Ga2SiO5 (space group P-1) (temperature: 300, grain: 20) was studied in DFT (PBEsol), where its lattice thermal conductivity along the most conductive direction at 300 K from the Boltzmann transport equation with PBEsol equals 8.65 W/m-K, its directionally averaged isotopically pure lattice thermal conductivity κ_lat at 300 K from the Boltzmann transport equation with the PBEsol functional equals 7.53 W/m-K, its 4ph share of the total scattering rate of heat-carrying phonons in a PBEsol phonon BTE calculation at 300 K equals 5.2 %, its phonon mean free path at 50% cumulative lattice thermal conductivity at 300 K (BTE, PBEsol) equals 83.1 nm, its a-axis lattice thermal conductivity at 300 K (BTE, PBEsol) equals 7.99 W/m-K and its PBEsol phonon thermal conductivity in the b direction at 300 K from Boltzmann transport theory equals 7.07 W/m-K. chalcopyrite CuAlS2 (space group I-42d) (temperature: 300, grain: 20) was studied in DFT (PBEsol), where its lattice thermal conductivity along the most conductive direction at 300 K from the Boltzmann transport equation with PBEsol equals 8.35 W/m-K, its directionally averaged isotopically pure lattice thermal conductivity κ_lat at 300 K from the Boltzmann transport equation with the PBEsol functional equals 8.12 W/m-K, its 4ph share of the total scattering rate of heat-carrying phonons in a PBEsol phonon BTE calculation at 300 K equals 14.9 %, its phonon mean free path at 50% cumulative lattice thermal conductivity at 300 K (BTE, PBEsol) equals 281.7 nm, its a-axis lattice thermal conductivity at 300 K (BTE, PBEsol) equals 7.96 W/m-K and its PBEsol phonon thermal conductivity in the b direction at 300 K from Boltzmann transport theory equals 7.96 W/m-K. Within DFT (PBEsol), MnO2 (space group I4/m) (temperature: 300) (remark: without scattering by spins) is found to have a lattice thermal conductivity along the most conductive direction at 300 K from the Boltzmann transport equation with PBEsol of 81.04 W/m-K, a directionally averaged isotopically pure lattice thermal conductivity κ_lat at 300 K from the Boltzmann transport equation with the PBEsol functional of 47.72 W/m-K, an a-axis lattice thermal conductivity at 300 K (BTE, PBEsol) of 30.99 W/m-K, a PBEsol phonon thermal conductivity in the b direction at 300 K from Boltzmann transport theory of 30.99 W/m-K and a lattice thermal conductivity κl parallel to c at T = 300 K from Boltzmann transport calculations with the PBEsol functional of 81.04 W/m-K. In the lab, it shows a thermal conductivity of 0.65 W/(m K) (α, 300 K, n-type, hydrothermally synthesized sample). Within DFT (PBEsol), Ba2B4Se13 (space group P21/c) (temperature: 300) is found to have a lattice thermal conductivity along the most conductive direction at 300 K from the Boltzmann transport equation with PBEsol of 0.74 W/m-K, a directionally averaged isotopically pure lattice thermal conductivity κ_lat at 300 K from the Boltzmann transport equation with the PBEsol functional of 0.54 W/m-K, a 4ph share of the total scattering rate of heat-carrying phonons in a PBEsol phonon BTE calculation at 300 K of 7.4 % and a phonon mean free path at 50% cumulative lattice thermal conductivity at 300 K (BTE, PBEsol) of 15.6 nm.